When GaAlN2 in P3m1 (+1.5% uniaxial strain along [0001]) is calculated with DFT-PBE, the mean strain normal to the load axis is -0.261 %. When Y6CoBr10 in P-1 (-2% strain applied along the [100] axis) is calculated with DFT-PBEsol (remark: doubtful: the cells may differ in a second way, such as a distortion that only some of them made, so their differences needn't come from the stated change), the mean strain normal to the load axis is 0.201 %. We ran DFT-PBE on ordered Cd0.5Zn0.5Se0.5Te0.5 in P3m1 (-4.5% strain applied along the [1-100] axis) and found that its mean strain normal to the load axis is 1.400 %. When ordered Ge2.5Si0.5N4 in R-3m (-3.6% strain applied along the [1-100] axis) is calculated with DFT (r2SCAN), the mean strain normal to the load axis is 0.737 %. We ran DFT-PBEsol on wurtzite cadmium sulfide (-2.4% strain applied along the [0001] axis) and found that its mean strain normal to the load axis is 0.795 %. When Li8HfO6 in R-3 (+3% strain applied along the [0001] axis) is calculated with DFT-PBE, the mean strain normal to the load axis is -0.652 %. When VSnS4 in P-3m1 (-2% uniaxial strain along [1-100]) is calculated with PBE+D3(BJ), the mean strain normal to the load axis is 0.569 %. When EuCo2Al9 in P6/mmm (+4.5% strain applied along the [1-100] axis) is calculated with DFT-PBE, the mean strain normal to the load axis is -1.059 %. We ran DFT-PBEsol on MoGeSi in I4mm (-1.5% strain applied along the [001] axis) and found that its mean strain normal to the load axis is 0.290 %. We ran DFT-PBEsol on AgMn4O8 in R-3m (+2.4% strain applied along the [11-20] axis) and found that its mean strain normal to the load axis is -0.703 %. When HfTiO4 in I-4m2 (+2% uniaxial strain along [001]) is calculated with DFT-PBEsol, the mean strain normal to the load axis is -0.613 %. When HfNbO4 in R-3m (+3.6% uniaxial strain along [0001]) is calculated with DFT (r2SCAN), the mean strain normal to the load axis is -1.317 %.